First-principles data

## Fe7Al2 (P-3m1)
OFR2 results
remark: doubtful: it includes the strain energy of another functional's geometry
formation energy: -0.2 eV/atom

## Cs2CdZrO4 (I-4)
r²SCAN results
remark: without LO-TO splitting
highest zone-center phonon frequency: 744 cm-1